Simulation summary

zinc blende InP (F4̄3m), complex of a tin-on-indium substitution and a vacancy on the indium sublattice, charge -2, atom: P with 1 Sn at 2.49 Å and 2 In at 2.56 Å, 2.3 Å from the defect by HSE06 ΔSCF on r2SCAN geometries (remark: such values missed their lab check, which had only other elements; one k-point can split like atoms by about 0.3 eV) => P 2p binding energy shift with respect to the pristine bulk -0.58 eV
amorphous In-Zn-O with In:Zn = 1:2, O atom (bonded to 2 In and 2 Zn; 2.73 Å from the defect) at an O vacancy (charge 0; the missing O was bonded to 1 In and 3 Zn; nearest metals Zn at 1.5 Å, Zn at 1.7 Å, Zn at 1.8 Å, In at 2.8 Å and In at 2.9 Å) by LAK on r2SCAN geometries (remark: such values missed their lab check; a learned potential made the glass) => ¹⁷O C_Q 2.07 MHz